Calculated properties

* ScNi9Sn2 (space group P4/mmm): r²SCAN states at the Fermi level 0.61 per eV per atom